With transition-state theory on r2SCAN+rVV10, we obtain for the reaction MoF6 → MoF5* + F* on wurtzite-phase ZnO(0001) hydroxylated to a coverage of 5.6 bridge-bonded OH per nm² (lateral cell area 1.08 nm², under 10 Pa of gas) (remark: this method missed its lab check on sticking probabilities; includes a rearrangement of the surface; other bonds change too; the polar slab has an unscreened field) a kB T² d ln k/dT for the reaction from the adsorbed state at 250 °C of 0.22 eV, a log10(A / s⁻¹) for the reaction from the adsorbed state at 250 °C of 13.1, a base-10 logarithm of the unimolecular rate constant from the adsorbed state in s⁻¹ at 250 °C of 11.0 and a lg(rf / s⁻¹) per site, reverse reaction excluded, T = 250 °C of 4.2.

With transition-state theory on rev-vdW-DF2//r2SCAN+rVV10, we obtain for tricarbonyl(trimethylenemethane)ruthenium adsorbed on a full inhibitor layer of p-toluidine (bound by toluidine → C7H8N* + ½ H2; 4.0 per nm²), less one molecule per cell, on bare Cu(111) (1.48 nm² cell) (remark: not checked against measurements; with estimated vibrations) a 150 °C rate constant for desorption as the intact molecule, as log10(k/s⁻¹) of 12.4.

Calculations on the reaction Ir(MeCp)(chd) → C12H14Ir* + H* (by C-H scission; Ir(MeCp)(chd) = (1,3-cyclohexadiene)(methylcyclopentadienyl)iridium) on bare Ru(0001) (1.01 nm² cell) with r2SCAN+rVV10 (remark: crowded by its periodic images) yield a Bader charge of the reacting C atom at the transition state of -0.28 e and a Bader charge of the reacting H atom at the transition state of -0.04 e.

With rev-vdW-DF2//r2SCAN+rVV10, we obtain for the reaction C4H10N* + H2O → BuNH2 + OH* at a full inhibitor layer of butylamine (bound by BuNH2 → C4H10N* + ½ H2; 6.1 per nm²) on clean tungsten (110) surface (A = 1.48 nm² per cell) (remark: r2SCAN+rVV10 missed its lab check on layers' densities and losses) a transition-state energy relative to the adsorbed state of 0.69 eV, an apparent barrier (transition state vs. separated reactants) of 0.59 eV and a ΔE, separated reactants → separated products of 0.18 eV.

Calculations on the reaction [C2H5S2]* + HfCl4 → Cl* + [C2H5S2]HfCl3 at a full inhibitor layer of 1,2-ethanedithiol (bound by ethanedithiol + OH* → C2H5S2* + H2O; 3.3 per nm²) on amorphous HfO2 with 6.7 OH per nm² (1.19 nm² cell) with r2SCAN+rVV10 (remark: not checked against measurements; an unconfirmed saddle; one patch of a glass that a learned potential made) yield an apparent barrier (transition state vs. separated reactants) of -0.60 eV and a transition-state energy relative to the adsorbed state of 0.54 eV.

Calculations on the reaction C8H11O2Si* + H2 → C8H12O2Si + H* at a full inhibitor layer of trimethoxy(phenyl)silane (bound by SiPh(OMe)3 → SiC8H11O2* + CH3O*; 1.1 per nm²) on pristine (100) surface of TiN (A = 1.78 nm² per cell) with optB88-vdW//r2SCAN+rVV10 (remark: r2SCAN+rVV10 missed its lab check on layers' densities and losses; other bonds change too) yield a ΔE, separated reactants → separated products of 2.47 eV.

With r2SCAN+rVV10, we obtain for the reaction Ru(EtCp)2 → RuC14H17* + H* (Ru(EtCp)2 = bis(ethylcyclopentadienyl)ruthenium) at a full inhibitor layer of aniline (bound by aniline → C6H6N* + H*; 1.4 per nm²) on dehydrated a-SiO₂ (1.4 free OH nm⁻², strained and exposed Si) (A = 1.45 nm² per cell) (remark: one patch of a glass that a learned potential made; the slab has a lower form) a reacting H–O bond distance at the saddle point of 1.36 Å, a reacting C–Si bond distance at the saddle point of 1.95 Å, a reacting O–Si bond distance at the saddle point of 1.82 Å and a reacting C–H bond distance at the saddle point of 2.02 Å.

Calculations on the reaction C2H3O2* + H2 → AcOH + H* at a full inhibitor layer of acetic acid (bound by AcOH → C2H3O2* + ½ H2; 7.2 per nm²) on clean platinum (111) surface (A = 1.67 nm² per cell) with RPBE//r2SCAN+rVV10 (remark: r2SCAN+rVV10 missed its lab check on layers' densities and losses; a bond of the adsorbed molecule is much longer than in the gas) yield a transition-state energy relative to the adsorbed state of 0.06 eV.

With RPBE//r2SCAN+rVV10, we obtain for the reaction O-H* + HfCp(OMe)3 → O-Hf(OMe)3* + CpH (HfCp(OMe)3 = (cyclopentadienyl)trimethoxohafnium) on native-oxide model for ruthenium consisting of a disordered RuO₂ layer on Ru(0001) with 3.8 OH per square nanometre (A = 1.57 nm² per cell) (remark: r2SCAN+rVV10 missed its lab check on barriers; includes a change of the surface's moments; includes a rearrangement of the surface; its electronic state is in doubt; one patch of a glass that a learned potential made) a transition-state energy relative to the adsorbed state of 1.23 eV.

With RPBE//r2SCAN+rVV10, we obtain for an inhibitor layer of benzenethiol (bound by PhSH → C6H5S* + ½ H2) on clean molybdenum (110) surface (A = 1.54 nm² per cell) (remark: r2SCAN+rVV10 missed its lab check on layers' densities and losses) a saturation density of molecules, until sites are exhausted or further molecules bind over 2.0 eV more weakly than the first of 2.0 molecules per nm².

Calculations on H2 adsorbed on a full inhibitor layer of butyltrihydroxysilane (bound by Si(nBu)(OH)3 + NH2* → SiC4H11O3* + NH3; 3.4 per nm²) on a-Si₃N₄ with an areal density of 4.3 per nm² for NH₂ and 4.3 per nm² for NH (A = 1.16 nm² per cell) with HSE06-D3(BJ)//r2SCAN+rVV10 (remark: r2SCAN+rVV10 missed its lab check on layers' densities and losses; one patch of a glass that a learned potential made; the slab has a lower form) yield an E_ads of the molecule (negative = bound) of -0.05 eV.

Calculations on the reaction O-H* + HfCl4 → O-HfCl3* + HCl at a full inhibitor layer of bis(dimethylamino)dimethylsilane (bound by SiMe2(NMe2)2 + H* → SiC4H12N* + C2H7N; 2.0 per nm²), less one molecule per cell, on model native oxide of Mo: a-MoO₃, 4.1 OH nm⁻² (lateral cell area 1.46 nm², under 10 Pa of gas) with transition-state theory on r2SCAN+rVV10 (remark: not checked against measurements; an unconfirmed saddle; one patch of a glass that a learned potential made; with estimated vibrations) yield a kB T² d ln k/dT for the reaction from the adsorbed state at 250 °C of 0.46 eV, a log10(A / s⁻¹) for the reaction from the adsorbed state at 250 °C of 13.1, a base-10 logarithm of the unimolecular rate constant from the adsorbed state in s⁻¹ at 250 °C of 8.6, a log10 of the back-reaction rate constant in s⁻¹ at 250 °C of 12.2 and a base-10 logarithm of the reactive sticking coefficient, 250 °C of 0.0.